First-principles data

| Formula | Space group | Case | Functional | Remark | Result |
|---|---|---|---|---|---|
| tetragonal Zr3Ba4O10 | I4/mmm | (001) facet | DFT-r2SCAN | - | E_surf 0.58 J/m^2 |
| BCl3 | P63/m | - | rev-vdW-DF2 | - | ΔEf -1.08 eV atom⁻¹ |
| hexagonal InRuLa3 | P63/mmc | - | DFT-PBEsol | - | average volume per atom 28.6 Å³ per atom |
| hexagonal Ti6ZnN4 | P63/mmc | - | DFT-r2SCAN | the magnetic order is undecided | maximum atomic magnetic moment μ_max 0.11 Bohr magnetons; spontaneous magnetization 0.05 T; absolute value of the spin polarization at EF 13 %; ferromagnetic stabilization energy relative to the lowest competing magnetic order 2 meV per magnetic atom |
| orthorhombic Rb2S3 | Cmc21 | - | GW (G0W0@r2SCAN) | - | calculated energy band gap 3.38 eV |
| tetragonal Mn13Si3 | P4mm | - | DFT-r2SCAN | the magnetic order is undecided | magnetic moment per atom 0.00 Bohr magnetons per atom |
| orthorhombic La3As2S | Immm | - | DFT-r2SCAN | - | average volume per atom 28.4 Å³ per atom |
| O3-type CrNaS2 | R-3m | - | DFT-HSE06 | - | calculated energy band gap 2.35 eV |